rev-vdW-DF2 run on W₂ReS₄Se₂ in Cm finished: enthalpy of formation = -0.64 eV/atom
DSH run on CBr₂Se₄ in Pna2₁, +1.5% uniaxial strain parallel to [010] finished: calculated band-gap energy = 3.00 eV
rev-vdW-DF2 run on CrPt₄Zn in P4/mmm (remark: not the ground state) finished: near-Fermi-level density of states (DOS, window half-width ≈ 0.2 eV) = 0.711 states/eV per atom, spin polarization P close to the Fermi level = 7.72 %, largest local spin magnetic moment μ_spin = 0.377 μB
OFR2 run on Sc4Ga2O in I4/mmm (remark: doubtful: it includes the strain energy of another functional's geometry) finished: enthalpy of formation = -1.29 eV/atom
PBEsol+DMFT run on Cr₂SSe₂ in R-3m finished: calculated band-gap energy = 0.53 eV
rSCAN run on Al₃NiPt in P3m1 finished: enthalpy of formation = -0.86 eV/atom
r²SCAN+rVV10 run on Si4H8N2S2 in C2/c finished: cell volume per atom = 13.8 Å³/atom
HISS+SOC run on LaPdCuGa in R3m finished: near-Fermi-level density of states (DOS, window half-width ≈ 0.2 eV) = 0.591 states/eV per atom, avg. Fermi velocity vF = 5.489 10⁵ m/s
PBEsol+SOC run on TiTe₃ in P4/mmm finished: net spin moment = 0.49 μB/atom
DFT (LDA) run on SrNiCoSn₂ in P4/nmm, biaxially strained by +1% in the (001) plane finished: calculated band-gap energy = 0.00 eV
revM11 run on ordered InAs₀.₈₇₅Sb₀.₁₂₅ in I-42m finished: calculated minimum direct band gap = 3.763 eV
DFT-HSE06 run on Ir₄B in R-3m, keeping the Pt₄B lattice finished: calculated band-gap energy = 0.00 eV